First-principles data

SevenNet-l3i5 (machine-learned potential) run on Pd2Nb3 (No. 139) finished: heat of formation = -0.22 eV/atom
rev-vdW-DF2 run on AgSbGa2S5 (No. 156), free-standing 2D crystal, 1L finished: heat of formation = -0.44 eV/atom
BEEF-vdW run on Ti5Co (P63/mmc) (remark: doubtful: it includes the strain energy of another functional's geometry) finished: heat of formation = -0.08 eV/atom
HSE06 hybrid DFT run on Ga3CuHf3 (No. 12) finished: heat of formation = -0.51 eV/atom
DFT-LDA run on Bi2SnZn (No. 122) (remark: doubtful: it includes the strain energy of another functional's geometry) finished: heat of formation = 0.11 eV/atom
optB86b-vdW run on NiSrSi2 (No. 160) (remark: doubtful: it includes the strain energy of another functional's geometry) finished: heat of formation = -0.50 eV/atom
DFT (PBEsol) run on Co3Rh3Ir3VTa2 (No. 2) finished: heat of formation = -0.45 eV/atom
DFT (PBEsol) run on OsK2Cs2O4 (No. 12) finished: heat of formation = -1.29 eV/atom
vdW-DF2 run on PdLaGe2 (No. 63) (remark: doubtful: it includes the strain energy of another functional's geometry) finished: heat of formation = -0.61 eV/atom
r2SCAN meta-GGA run on NiPt2Ge4 (No. 166) finished: heat of formation = -0.29 eV/atom
PET-MAD-S 1.6+D3(BJ) (machine-learned potential) run on Li2TeI6 (No. 148) finished: heat of formation = -0.97 eV/atom
N12 run on PbGe4SeSTe3 (Cm) (remark: doubtful: it includes the strain energy of another functional's geometry) finished: heat of formation = -0.14 eV/atom
HSE06 hybrid DFT run on Sn2Sr3O7 (No. 63) (remark: doubtful: it includes the strain energy of another functional's geometry) finished: heat of formation = -2.37 eV/atom
SevenNet-l3i5 (machine-learned potential) run on CuNiYMg (No. 216) finished: heat of formation = -0.26 eV/atom
DFT (PBEsol) run on BiCaSe2Br (No. 12) finished: heat of formation = -1.21 eV/atom
r2SCAN meta-GGA run on Ga2CuPtCa (No. 129) finished: heat of formation = -0.67 eV/atom
r2SCAN+rVV10 run on Hg2Ag4SiGeS8 (No. 6) (remark: doubtful: it includes the strain energy of another functional's geometry) finished: heat of formation = -0.39 eV/atom
r2SCAN-L run on MoTiSi4 (No. 12) (remark: doubtful: it includes the strain energy of another functional's geometry) finished: heat of formation = -0.23 eV/atom
r2SCAN+SOC run on SrRuPF (P4/nmm) (remark: doubtful: it includes the strain energy of another functional's geometry) finished: heat of formation = -2.27 eV/atom
r2SCAN+rVV10 run on ZrWMoS6 (Cm) finished: heat of formation = -1.17 eV/atom
MACE-MPA-0 (machine-learned potential) run on ScGaIn4N6 (No. 25) finished: heat of formation = -0.30 eV/atom
HSE06 hybrid DFT run on CrMg3N4 (No. 31) (remark: doubtful: it includes the strain energy of another functional's geometry) finished: heat of formation = -0.61 eV/atom
PET-OMat-S (machine-learned potential) run on VCsAs2S7 (No. 5) finished: heat of formation = -0.44 eV/atom
HSE06 hybrid DFT run on WTa6C7 (No. 12) (remark: doubtful: it includes the strain energy of another functional's geometry) finished: heat of formation = -0.59 eV/atom
DFT (PBEsol) run on La5Mg4Ca (No. 123) finished: heat of formation = -0.05 eV/atom
OFR2 run on GaAu3Mg4 (No. 123) (remark: doubtful: it includes the strain energy of another functional's geometry) finished: heat of formation = -0.46 eV/atom
optB88-vdW run on Al4InAsPSb3 (No. 8) (remark: doubtful: it includes the strain energy of another functional's geometry) finished: heat of formation = -0.35 eV/atom
r2SCAN meta-GGA run on HgZn3S3Te (P3m1) finished: heat of formation = -0.63 eV/atom
DFT (PBEsol) run on PdGe3P2 (P1) finished: heat of formation = -0.23 eV/atom
DFT (PBEsol) run on La2YMn4Sn4 (Immm) (remark: not the ground state) finished: heat of formation = -0.27 eV/atom
r2SCAN meta-GGA run on CuMgP (No. 129) finished: heat of formation = -0.49 eV/atom
r2SCAN meta-GGA run on Sc4C2Bi (No. 166) finished: heat of formation = -0.71 eV/atom